Computed values

Formula; System; Method; Remark; log10 of the defect diffusion coefficient along [-110] in cm²/s at 300 °C
tungsten adatom on the silicon/tungsten-terminated (110) face of WSi2 (C11b); ideal bulk-truncated surface; RPBE + transition-state theory with r2SCAN vibrations; "the same calculation in r2SCAN missed its lab check on pure metals' adatoms; its lowest form is W on Si's site plus Si adatom; this ideal face wouldn't be stable in equilibrium"; -21.9